Ru2CoPtAl4 (space group No. 65), neutral cobalt vacancy defect, cell size N_atoms = 32 / DFT (PBEsol) / average DOS within approximately ±0.4 eV of the Fermi level: 0.457 states/eV per atom / net spin magnetic moment per cell: 0.000 μB / highest spin moment of any atom: 0.000 μB
Ca2PtAuN (space group No. 123), neutral platinum vacancy defect, cell size N_atoms = 30 / HSE06 hybrid DFT / average DOS within approximately ±0.4 eV of the Fermi level: 0.366 states/eV per atom
α-Fe, tantalum at a substitutional site, dopant: Ta, 12.5% / WC / average DOS within approximately ±0.4 eV of the Fermi level: 0.755 states/eV per atom / electron spin polarization in an energy window around E_F: 12.79 % / net spin magnetic moment per cell: 13.89 μB / highest spin moment of any atom: 2.381 μB
Y2Pd6B (space group No. 225) / r2SCAN+SOC / average DOS within approximately ±0.4 eV of the Fermi level: 0.400 states/eV per atom
TiCoAl (space group No. 63), neutral titanium vacancy defect, cell size N_atoms = 36 / r2SCAN+rVV10 / average DOS within approximately ±0.4 eV of the Fermi level: 0.740 states/eV per atom
As8Se3 (space group No. 166), selenium-site sulfur (6-fold site), sublattice concentration 1/12 / MS-B86bl / average DOS within approximately ±0.4 eV of the Fermi level: 0.105 states/eV per atom
Mg4IrRh3 (space group No. 166), neutral antisite iridium on the magnesium sublattice (next to 3 Ir and 5 Rh), cell size N_atoms = 32 / HSE06 hybrid DFT / average DOS within approximately ±0.4 eV of the Fermi level: 0.451 states/eV per atom
NiAs-type AlAs (space group P63/mmc), Zn substituting for Al, 1 in 18 / HSE06 hybrid DFT / average DOS within approximately ±0.4 eV of the Fermi level: 0.206 states/eV per atom
Y2SbTe (space group No. 123) / HSE06 hybrid DFT (remark: doubtful) / average DOS within approximately ±0.4 eV of the Fermi level: 0.305 states/eV per atom
Au2Cu2Sn (space group I4mm), neutral Cu-on-Au antisite (10-fold site), 25-atom cell / DFT (PBEsol) / average DOS within approximately ±0.4 eV of the Fermi level: 0.304 states/eV per atom
PdSeS (space group No. 156), sulfur-site phosphorus, sublattice concentration 1/9 / HSE06+D3(BJ) / average DOS within approximately ±0.4 eV of the Fermi level: 0.219 states/eV per atom
Ca2Au2AsSb (space group No. 156), neutral antimony vacancy defect, cell size N_atoms = 24 / OFR2 / average DOS within approximately ±0.4 eV of the Fermi level: 0.125 states/eV per atom
TaNb7N4 (space group No. 156) / r2SCAN meta-GGA / average DOS within approximately ±0.4 eV of the Fermi level: 0.423 states/eV per atom
NbIr3 (space group Pm-3m), W substituting for Nb, 1 in 8 / OFR2 / average DOS within approximately ±0.4 eV of the Fermi level: 0.398 states/eV per atom
NbPtSi (space group No. 62), platinum-site cobalt, sublattice concentration 1/8 / TASK / average DOS within approximately ±0.4 eV of the Fermi level: 0.494 states/eV per atom
La2RuRhGe4 (space group No. 6) / LAK / average DOS within approximately ±0.4 eV of the Fermi level: 0.362 states/eV per atom
Mg2Ag5Cu (space group Pbam), neutral Mg vacancy, 32-atom cell / DFT (PBEsol) / average DOS within approximately ±0.4 eV of the Fermi level: 0.294 states/eV per atom
Hf4C3S (space group No. 166) / optPBE-vdW / average DOS within approximately ±0.4 eV of the Fermi level: 0.316 states/eV per atom
LiZr3 (space group No. 139) / r2SCAN meta-GGA / average DOS within approximately ±0.4 eV of the Fermi level: 1.037 states/eV per atom
Ba3In3Ga2 (space group No. 194), neutral barium vacancy defect (18-fold site), cell size N_atoms = 32 / r2SCAN meta-GGA / average DOS within approximately ±0.4 eV of the Fermi level: 0.527 states/eV per atom
L12 TiPt3 / rMS-RPBEl / average DOS within approximately ±0.4 eV of the Fermi level: 0.640 states/eV per atom
Sc3S4 (space group No. 65), sulfur-site phosphorus (4-fold site), dopant: P, 6.25% / WC / average DOS within approximately ±0.4 eV of the Fermi level: 0.223 states/eV per atom
Ti3TaRu2 (space group No. 123) / r2SCAN meta-GGA / average DOS within approximately ±0.4 eV of the Fermi level: 0.617 states/eV per atom
TiNbCo5Al (space group No. 123) / DFT (PBEsol) / average DOS within approximately ±0.4 eV of the Fermi level: 0.618 states/eV per atom / electron spin polarization in an energy window around E_F: -19.73 % / highest spin moment of any atom: 0.488 μB